Calculated properties

crystal	space group	case	method	remark	result
TiPtGa	P63/mmc, #194	(11-20) facet, thickness t = 8.7 Å	DFT-PBEsol	-	density of states within about 0.2 eV of the Fermi level 0.829 states/eV per atom
AgInPtO4	Imma, #74	Au substituting for Ag (Au_{Ag}), 1 of 4 replaced	DFT-HSE06	-	calculated widest gap near the Fermi level 1.962 eV; calculated gap between filled and empty levels 1.962 eV
MnFeCoNi	P3m1, #156	(11-20) facet, thickness t = 6.1 Å	DFT-PBEsol	doubtful	shortest distance between two atoms 2.279 Å
TaNb7	I4/mmm	(100) surface, 11.6 Å film	DFT-HSE06	-	work function 4.70 eV
Zr4C2SbS	P-6m2, #187	Hf substituting for Zr (Hf_{Zr}) (site 1 of 2), 1 of 16 replaced	DFT (LDA)	-	density of states within about 0.4 eV of the Fermi level 0.390 states/eV per atom
Ba2RhCu2	R-3m, #166	Fe substituting for Cu (Fe_{Cu}), 1 of 14 replaced	DFT-PBEsol	-	density of states within about 0.4 eV of the Fermi level 0.843 states/eV per atom; spin polarisation near the Fermi level -6.74 %; net spin moment of the cell 1.963 μB; largest spin moment on one atom 2.278 μB
FeCoPd2	I4/mmm, #139	(100) facet, thickness t = 3.7 Å	DFT-HSE06	doubtful: the cells may be in different spin or electronic states, so their differences needn't come from the stated change	density of states within about 0.2 eV of the Fermi level 0.312 states/eV per atom; spin polarisation near the Fermi level -19.68 %
ScVO3	Pnma, #62	-	DFT-r2SCAN	-	volume 10.2 Å³/atom
NbMo2ReTe8	Pmm2, #25	-	r2SCAN+rVV10	-	lattice constant a 3.562 Å; lattice constant b 14.20 Å; lattice constant c 6.146 Å
double perovskite CaHe2ZrF6	-	(110) facet, thickness t = 12.1 Å	DFT-PBEsol	-	electron affinity 2.98 eV
ordered Cd0.4Zn0.6S0.2Te0.8	R3m, #160	(11-20) facet, thickness t = 8.6 Å	PET-OMAD-S (machine-learned potential)	-	surface energy 0.18 J/m2
fluorite-type AuIn2	-	Bi substituting for In (Bi_{In}), 1 of 16 replaced	DFT-r2SCAN	doubtful	substitution energy 0.68 eV
Y2Fe2In	P2/m	-	PET-OMat-S (machine-learned potential)	-	volume 21.0 Å³/atom
L12 Mn3Sb	Pm-3m, #221	(111) facet, thickness t = 8.7 Å	DFT-HSE06	-	net moment 3.00 μB/atom
Rb4Na2BiAs	C2/m, #12	-	MACE-MPA-0 (machine-learned potential)	-	volume 42.0 Å³/atom
NbReS4	P-1, #2	vanadium substituting for Nb, 1 of 6 replaced	HSE06+D3(BJ)	doubtful: the cells may differ in a second way, such as a distortion that only some of them made, so their differences needn't come from the stated change	density of states within about 0.4 eV of the Fermi level 0.118 states/eV per atom
1T-SiTe2	P-3m1	Mn substituting for Si, 1 in 9	PET-OMat-S (machine-learned potential)	doubtful: it includes the strain energy of another functional's geometry	substitution energy -1.00 eV
RbAg3Te2	C2/m, #12	(110) facet, thickness t = 8.7 Å	DFT-HSE06	doubtful: it includes the strain energy of another functional's geometry	surface energy 0.23 J/m2
Ag2SnTe3	Fdd2, #43	Pb substituting for Ag (Pb_{Ag}) (site 1 of 3), 1 of 8 replaced	DFT-HSE06	-	calculated gap between filled and empty levels 0.000 eV
ordered PbS0.75Se0.25	Cmmm, #65	neutral Se antisite on the S site (Se_{S}) (site 2 of 2), 32-atom supercell, elemental reference states	DFT-r2SCAN	-	defect formation energy 0.02 eV
RuPtNi2Al4	P4/mmm, #123	-	HISS	-	density of states within about 0.4 eV of the Fermi level 0.254 states/eV per atom
BaPdIn	C2/m	-	TM	doubtful: it includes the strain energy of another functional's geometry	energy of formation -0.54 eV/atom
BaMgGa4	P6/mmm	-	DFT-r2SCAN	-	energy of formation -0.38 eV/atom
MgPb3S2Se2	R3m, #160	(11-20) facet, thickness t = 8.2 Å	HISS+SOC	-	calculated band gap 1.96 eV